First-principles data

| compound | case | functional | remark | result |
|---|---|---|---|---|
| α-cristobalite SiO2(101) with 4.9 single silanols per nm² | reaction O-AlMe(OiPr)* + H → O-Al(OiPr)* + CH4 (ligand's removal by a hydrogen atom; following O-H* + AlMe2(OiPr) → O-AlMe(OiPr)* + CH4; the grafted Al is bonded to one O and one OH of the surface), 1.63 nm² cell | HSE06-D3(BJ)//r²SCAN+rVV10 | not checked against measurements | adsorption energy of the reactant before it reacts (negative values mean binding) 0.03 eV; overall reaction energy, from separated reactants to separated products -0.80 eV; reaction energy to the adsorbed product state, referenced to the separated reactants, before desorption -1.04 eV; desorption energy of the gas-phase product 0.24 eV |
| stepped silicon (001)-(2×1) surface, rebonded SB edge structure, all other surface sites capped by H | reaction SiCl4(g) → SiCl3* + Cl* (dissociative adsorption) at the two atoms of the upper terrace's last dimer (bare Si and bare Si), 4.73 nm² surface cell | HSE06-D3(BJ)//r²SCAN+rVV10 with a ωB97M-V cluster correction | not checked against measurements | adsorption energy of the reactant before it reacts (negative values mean binding) -0.52 eV; overall reaction energy, from the separated reactants to the product -2.63 eV |